Calculated properties

The (201) surface of V2BeSi3 in C2221 was studied in r2SCAN, where its surface energy σ equals 2.3 J m⁻².

Within r2SCAN, the (110) surface of MnCo in Pm-3m is found to have a surface energy σ of 2.4 J m⁻².

Within r2SCAN, a (0001) slab of shandite-type Pb2Pd3S2 is found to have a surface energy σ of 0.4 J m⁻².

The (21-31) surface of PbMo6O12 in R-3 was studied in r2SCAN (remark: perhaps lowered by a distortion), where its surface energy σ equals 0.6 J m⁻².

Within r²SCAN+rVV10, a (112) slab of AuAg3Mg4Sb4 in I-4c2 is found to have a surface energy σ of 0.8 J m⁻².

Within r2SCAN, a (20-1) slab of Cu7S3Cl4 in Cm is found to have a surface energy σ of 0.2 J m⁻².

A (001) slab of Rh2Co3Fe3 in P4/mmm was studied in r2SCAN, where its surface energy σ equals 2.2 J m⁻².

Within r2SCAN, a (20-23) slab of ordered Ga0.25Al0.75As in P63mc is found to have a surface energy σ of 0.9 J m⁻².

The (111) surface of Rb4Zn9Sb14 in P23 was studied in r2SCAN, where its surface energy σ equals 0.3 J m⁻².

Within r2SCAN, a (02-21) slab of ordered PbHf0.5Ti0.5O3 in R3m is found to have a surface energy σ of 1.0 J m⁻².

Within PBEsol, a (10-15) slab of Ti4SiC3 MAX phase is found to have a surface energy σ of 3.1 J m⁻².

A (011) slab of CoPN2 in Fdd2 was studied in r2SCAN (remark: may be polar), where its surface energy σ equals 0.8 J m⁻².

A (112) slab of β-cadmium diphosphide was studied in r2SCAN, where its surface energy σ equals 0.7 J m⁻².

Within r2SCAN, a (012) slab of AgLaCaSe2S in Pnma is found to have a surface energy σ of 0.7 J m⁻².

A (21-30) slab of β-trigermanium tetranitride in P63/m was studied in r2SCAN, where its surface energy σ equals 2.0 J m⁻².

A (310) slab of Zn2Pt3Ba in Cmcm was studied in r²SCAN+rVV10, where its surface energy σ equals 1.2 J m⁻².